Simulation summary

When an O atom (bonded to 2 Ga and 1 Zn; 3.37 Å from the defect) at interstitial H (charge +1; as a hydroxyl; nearest metals Zn at 2.3 Å, Zn at 2.4 Å, Ga at 2.5 Å, Zn at 2.8 Å and Zn at 3.0 Å) in a-Ga-Zn-O (cation ratio Ga:Zn = 1:2) is calculated with r2SCAN (remark: not checked against measurements; a learned potential made the glass; without the cell's charged background, about 0.2 eV higher per unit of positive charge; with the core hole its sign may differ), the initial-state oxygen 1s core-electron binding energy minus its mean value in the film without defects is 0.06 eV and the O 1s BE shift (initial state only, same atom, defective minus pristine) is 0.03 eV.

When an O atom (bonded to 2 In and 1 Ga; 3.95 Å from the defect) at an O vacancy with one H 4.1 Å away (charge -1; as H on metal; the missing O was bonded to 3 In and 1 Ga; the metals nearest to the vacant site are In at 1.6 Å, In at 1.7 Å, In at 2.5 Å, In at 3.3 Å and In at 3.4 Å) in amorphous In-Ga-Zn oxide (In:Ga:Zn = 4:1:1) is calculated with r2SCAN (remark: not checked against measurements; a learned potential made the glass; it may ionize in a larger cell; metals trap two of the electrons, and in HSE06 such forms are almost never as stable as charge +1; without the cell's charged background, about 0.2 eV higher per unit of positive charge; with the core hole its sign may differ), the initial-state oxygen 1s core-electron binding energy minus its mean value in the film without defects is -0.33 eV and the O 1s BE shift (initial state only, same atom, defective minus pristine) is -0.56 eV.

We ran r2SCAN on an O atom (bonded to 3 Ga; 3.45 Å from the defect) at interstitial H (charge +1; as a hydroxyl; nearest metals Ga at 2.5 Å, Ga at 2.5 Å, Ga at 2.8 Å, Ga at 2.8 Å and In at 3.0 Å) in amorphous InGaZnO_x (In/Ga/Zn molar ratio 1/4/1) (remark: not checked against measurements; a learned potential made the glass; without the cell's charged background, about 0.2 eV higher per unit of positive charge; with the core hole its sign may differ) and found that its initial-state oxygen 1s core-electron binding energy minus its mean value in the film without defects is 0.03 eV and its O 1s BE shift (initial state only, same atom, defective minus pristine) is 0.05 eV.

We ran r2SCAN on an O atom (bonded to 2 In and 1 Ga; 2.89 Å from the defect) at an O vacancy holding one H (charge -1; as H on metal; the missing O was bonded to 1 In and 2 Ga; nearest metals Ga at 1.8 Å, In at 2.1 Å, Ga at 2.1 Å, Ga at 3.4 Å and Ga at 3.6 Å) in a-In-Ga-O (cation ratio In:Ga = 1:5) (remark: not checked against measurements; a learned potential made the glass; metals trap two of the electrons, and in HSE06 such forms are almost never as stable as charge +1; without the cell's charged background, about 0.2 eV higher per unit of positive charge; with the core hole its sign may differ) and found that its initial-state oxygen 1s core-electron binding energy minus its mean value in the film without defects is -0.47 eV and its O 1s BE shift (initial state only, same atom, defective minus pristine) is -0.17 eV.

When an O atom (bonded to 2 Ga and 1 Zn; 3.77 Å from the defect) at interstitial H (charge -1; as a hydroxyl; nearest metals Ga at 2.5 Å, Zn at 2.6 Å, Zn at 2.7 Å, Ga at 2.7 Å and Ga at 3.6 Å) in amorphous Ga-Zn oxide (Ga:Zn = 1:1) is calculated with r2SCAN (remark: not checked against measurements; a learned potential made the glass; metals trap two of the electrons; includes a lasting rearrangement of the glass; without the cell's charged background, about 0.2 eV higher per unit of positive charge; with the core hole its sign may differ), the initial-state oxygen 1s core-electron binding energy minus its mean value in the film without defects is 0.25 eV and the O 1s BE shift (initial state only, same atom, defective minus pristine) is 0.04 eV.

When an O atom (bonded to 2 Ga and 1 Zn; 3.80 Å from the defect) at interstitial H (charge +1; as a hydroxyl; nearest metals In at 2.6 Å, In at 2.6 Å, Ga at 2.6 Å, Ga at 2.7 Å and In at 3.0 Å) in amorphous In-Ga-Zn oxide (In:Ga:Zn = 3:2:1) is calculated with r2SCAN (remark: not checked against measurements; a learned potential made the glass; without the cell's charged background, about 0.2 eV higher per unit of positive charge; with the core hole its sign may differ), the initial-state oxygen 1s core-electron binding energy minus its mean value in the film without defects is 0.23 eV and the O 1s BE shift (initial state only, same atom, defective minus pristine) is 0.10 eV.

When an O atom (bonded to 2 In and 1 Ga; 2.74 Å from the defect) at an O vacancy holding two H (charge 0; as two H on metals; the missing O was bonded to 2 Ga and 1 Zn; nearest metals Ga at 1.8 Å, Ga at 1.9 Å, Zn at 2.5 Å, Ga at 2.6 Å and Zn at 3.2 Å) in amorphous InGaZnO_x (In/Ga/Zn molar ratio 1/3/6) is calculated with r2SCAN (remark: not checked against measurements; a learned potential made the glass; with the core hole its sign may differ), the initial-state oxygen 1s core-electron binding energy minus its mean value in the film without defects is -0.48 eV and the O 1s BE shift (initial state only, same atom, defective minus pristine) is 0.03 eV.

When an O atom (bonded to 1 In and 3 Zn; 3.10 Å from the defect) at two interstitial H from a split H2 (charge 0; as one H on metal and a hydroxyl; the metals nearest to either H are Zn at 1.6 Å, Zn at 1.7 Å, Zn at 2.5 Å, Zn at 2.5 Å and In at 2.7 Å) in a-In-Zn-O (cation ratio In:Zn = 1:3) is calculated with r2SCAN (remark: not checked against measurements; a learned potential made the glass; includes a lasting rearrangement of the glass; with the core hole its sign may differ), the initial-state oxygen 1s core-electron binding energy minus its mean value in the film without defects is 0.09 eV and the O 1s BE shift (initial state only, same atom, defective minus pristine) is 0.07 eV.